Computed values

[SevenNet-l3i5 (machine-learned potential)] In₆LaSc in P4/mmm, under biaxial strain of +3.6% in the (001) plane: strain energy E_s = 9.554 meV/atom, mean in-plane normal stress in the tension-positive convention = 1.571 GPa
[PET-MAD-S 1.6 (machine-learned potential)] ordered Sn₀.₅Ge₀.₅C in Cm, under biaxial strain of -0.5% in the (001) plane: strain energy E_s = 0.865 meV/atom, mean in-plane normal stress in the tension-positive convention = -2.035 GPa
[DFT-PBEsol] Se₆SnTiZr, two-dimensional structure, both in-plane lattice constants changed by -1.2%: strain energy E_s = 2.828 meV/atom, mean in-plane 2D stress (positive = tensile) = -0.974 N/m
[GFN1-xTB (tight binding)] 3C-SiC in F-43m, -3% biaxial strain in the (110) plane: strain energy E_s = 30.65 meV/atom, mean in-plane normal stress in the tension-positive convention = -15.02 GPa
[PBE+D3(BJ)] In6AlAs4Sb3 in Imm2, +1% biaxial strain in the (001) plane: strain energy E_s = 1.219 meV/atom, mean in-plane normal stress in the tension-positive convention = 0.639 GPa
[EAM (force field)] Fe7Ni in Im-3m, -3% uniaxial strain along [110]: strain energy E_s = 6.391 meV/atom, uniaxial stress σ (positive in tension) = -5.654 GPa
[CHGNet 0.3.0 (machine-learned potential)] monoclinic NaOH in P21/m, +2.25% biaxial strain in the (010) plane, other dimensions held (remark: doubtful): strain energy E_s = 1.529 meV/atom, mean in-plane normal stress in the tension-positive convention = 0.900 GPa
[DFT-PBE] HTT CuLa₂O₄, under biaxial strain of +3% in the (001) plane: strain energy E_s = 15.67 meV/atom, mean in-plane normal stress in the tension-positive convention = 5.885 GPa
[EAM (force field)] ordered W₀.₅Mo₀.₅Co₃ in P6̄m2, [112̄0] axis strained by +2%, remaining dimensions unchanged: strain energy E_s = -41.57 meV/atom, uniaxial stress σ (positive in tension) = -6.532 GPa
[DFT-PBE] AlAsInP in Pmm2, under biaxial strain of -1.5% in the (001) plane: strain energy E_s = 3.641 meV/atom, mean in-plane normal stress in the tension-positive convention = -1.513 GPa
[Stillinger-Weber (force field)] Hg₃Se₂Te₃Zn₂ in R3m, +1.2% uniaxial strain parallel to [112̄0]: strain energy E_s = 0.612 meV/atom, uniaxial stress σ (positive in tension) = 0.562 GPa
[SevenNet-l3i5 (machine-learned potential)] CoNiO₂ in R3̄m, under biaxial strain of -2.4% in the (0001) plane (remark: doubtful: it relaxed to a cell whose proportions differ from the given one's by over 8%): strain energy E_s = 9.447 meV/atom, mean in-plane normal stress in the tension-positive convention = -6.373 GPa
[DFT-PBE] epsilon-Ag₃Sn, under biaxial strain of +3% in the (010) plane (remark: doubtful): strain energy E_s = 13.30 meV/atom
[PET-OMAD-S (machine-learned potential)] Ge₂NbSi₂TaTi₂ in Pmm2, (010) biaxial strain, ε_∥ = +2%, ε_⊥ = 0: strain energy E_s = 14.64 meV/atom, mean in-plane normal stress in the tension-positive convention = 7.227 GPa
[DFT-PBE] cubic NbO₃Sr, under biaxial strain of +1.2% in the (001) plane (remark: doubtful): strain energy E_s = 3.774 meV/atom
[EAM (force field)] Co₃FeNi in Cm, under biaxial strain of -0.75% in the (001) plane: strain energy E_s = 0.668 meV/atom, mean in-plane normal stress in the tension-positive convention = -1.515 GPa